Simulation summary

## ZnPtSbO6 (space group P-31c), 121Sb Mössbauer spectrum
DFT-r2SCAN results
isomeric shift of Sb referred to InSb: 6.69 mm/s
nuclear quadrupole coupling constant of antimony: -3.34 mm/s
electric field gradient V_zz at Sb: 7.61 ×10²¹ V/m²
Sb-site field-gradient asymmetry parameter: 0.00

## Ni21Sb2P6 (space group Fm-3m)
DFT-r2SCAN results
D(E_F) with spin-orbit interaction: 0.51 per eV per atom

## Cs5Au2HCl (space group Cmcm)
r2SCAN+rVV10 results
D(E_F) with spin-orbit interaction: 0.44 per eV per atom

## CsAgBiBr6 (space group C2)
r2SCAN+rVV10 results
hole effective mass along the b axis: 5.1 m_e
hole effective mass at 7° from the normal to the bc plane: 13 m_e
hole effective mass at 7 degrees from the crystallographic c direction: 38 m_e